DFT results

Experiment gives Ru (P63/mmc) a bulk modulus of 316 GPa. Calculations on hcp Ru in P63/mmc with r²SCAN yield a bulk modulus of 340 GPa.
Calculations on 2H-LiNbS$_{2}$ in P6$_{3}$/mmc with r²SCAN yield a bulk modulus of 86 GPa.
In experiments on ZnTe (cubic ZnS type, F-43m), the bulk modulus is 51 GPa (mean cation polyhedral modulus, equals crystal's by symmetry). With r2SCAN+rVV10, we obtain for wurtzite zinc telluride a bulk modulus of 52 GPa.
Calculations on Ta$_{5}$Nb$_{4}$Pd in P4/mmm with r²SCAN yield a bulk modulus of 194 GPa.
With r²SCAN, we obtain for TaRu$_{2}$Zn in P4/mmm a bulk modulus of 240 GPa.
With r²SCAN, we obtain for YScCuZn in F$\bar{4}$3m a bulk modulus of 77 GPa.
With r²SCAN, we obtain for Fe$_{3}$Ni$_{12}$Ga in P4/mmm a bulk modulus of 208 GPa.
With r²SCAN, we obtain for LaYRhAg in F-43m a bulk modulus of 82 GPa.
Calculations on Hf4Sb2AsP in P-3m1 with r²SCAN yield a bulk modulus of 125 GPa.
With r2SCAN+rVV10, we obtain for CH$_{5}$ClNO$_{3}$PZn in P2$_{1}$/c a bulk modulus of 34 GPa.
Calculations on LaRh2Ga2 in I4/mmm with r²SCAN yield a bulk modulus of 109 GPa.
Calculations on CaYO2(O2) in Cm with r²SCAN yield a bulk modulus of 86 GPa.